DFT results

Calculations on the reaction Ga* + 3 F* + 2 SiCl4(g) → Ga vacancy + GaFCl2(g) + 2 SiFCl3(g) at a top Ga atom (originally bonded to 6 F) on GaF3(01-12) at its sixfold site (2.01 nm² cell) with RPBE//r²SCAN+rVV10 (remark: r2SCAN+rVV10 missed its lab check on which materials etch) yield an overall reaction energy per atom removed of 0.38 eV. Calculations on the reaction Ga* + 3 HCl(g) + 2 NH3(g) → Ga vacancy holding 3 H + GaCl3(NH3)2(g) at a top Ga atom (originally bonded to 3 O) on clean (010) facet of β-Ga₂O₃ (surface area of 1.37 nm² per cell) with ωB97M-V//r²SCAN+rVV10 (remark: not checked against measurements; the surface is metastable, as it has a lower form) yield an overall reaction energy per atom removed of -6.00 eV. With RPBE//r²SCAN+rVV10, we obtain for the etch reaction ZrF4(s) + C2H6(g) → ZrF3(C2H5)(g) + HF(g) of ZrF₄(s) [C2/c] (remark: only r2SCAN+rVV10 has a lab check's verdict) an overall reaction energy per atom removed of 2.80 eV. Calculations on the reaction Hf* + 4 F* + SiI4(g) → Hf vacancy + HfF3I(g) + SiFI3(g) at a top Hf atom (originally bonded to 6 F) on HfF₄(100) surface (surface area of 1.52 nm² per cell) with HSE06-D3(BJ)//r²SCAN+rVV10 (remark: r2SCAN+rVV10 missed its lab check on which materials etch) yield an overall reaction energy per atom removed of 3.08 eV.